Computed values

Within DFT-HSE06, Ru3Al5 (Cmm2, no. 35) is found to have a calculated energy band gap of 0.00 eV.

Y4Au3Li (P4/mmm, no. 123) (-2.4% biaxial strain parallel to (001)) was studied in DFT-PBEsol, where its calculated energy band gap equals 0.00 eV.

Within r2SCAN+D4, pyrite-type CdO2 is found to have a calculated energy band gap of 1.93 eV.

Within revM06, MgBeZn4Te6 (P3m1, no. 156) is found to have a calculated energy band gap of 4.02 eV.